Within ωB97X-D3(BJ), gaseous Zr(SH) (name: (sulfanyl)zirconium) (remark: a ground state's spin is unsure; the neutral has a lower form) is found to have a q$_{Hirshfeld}$(Zr) of 0.24 e, a sum of Hirshfeld atomic charges over the SH fragment of -0.24 e, a Hirshfeld spin density on Zr of 2.91 and a Hirshfeld spin population on the sulfanyl ligand of 0.09.
Within ωB97X-D3(BJ), gaseous ZrCl2(NEt2)⁺ (singlet, rearranged, cation of: dichloro(diethylamido)zirconium) is found to have a q$_{Hirshfeld}$(Zr) of 0.82 e and a Hirshfeld charge per Cl atom of -0.11 e.